Simulation summary

Compound & Case & Theory & Remark & Result \\
\hline
reaction MoCp(CO)* → Mo(Cp)* + CO* on Mo(321) & - & optB88-vdW//rev-vdW-DF2 & this method puts whole depositions too far uphill & energy of reaction with all species adsorbed separately 0.65 eV \\
reaction CH$_{2}$CHCCH* + O* → CHCHCCH* + OH* on the Ru(10$\bar{1}$5) surface & - & RPBE//rev-vdW-DF2 & not checked against measurements & energy of reaction with all species adsorbed separately 0.27 eV \\
amorphous SiO$_{2}$ surface bearing 4.1 OH groups per nm² & reaction O-H* + AlMe2(OiPr) → O-AlMe2* + iPrOH (AlMe2(OiPr) = isopropoxodimethylaluminium) at a full inhibitor layer of bis(dimethylamino)dimethylsilane (bound by SiMe2(NMe2)2 + H* → SiC4H12N* + C2H7N; 2.1 per nm²), 1.45 nm² supercell & ωB97M-V//r2SCAN+rVV10 & not checked against measurements; one patch of a glass that a learned potential made; the slab has a lower form & ΔE$_{r}$ for forming the adsorbed products from the non-interacting reactants -1.41 eV; reaction energy including product desorption, relative to the separated reactants -0.37 eV \\
Si(001)-(2×1):H surface, apart from the reacting sites & reaction SiCl3* + H* → SiCl2* + HCl(g) (elimination from an adsorbed fragment; the group's Cl leaves with the other site's H) at neighbouring atoms of two dimers in one row (Si-SiCl3 and Si-H), 2.36 nm² surface cell & HSE06-D3(BJ)//r2SCAN+rVV10 & not checked against measurements; the path's product lies well above the lowest & overall reaction energy, products separated 3.46 eV; pre-desorption reaction energy (to adsorbed products) 3.18 eV; energy of desorption of the gaseous product 0.28 eV \\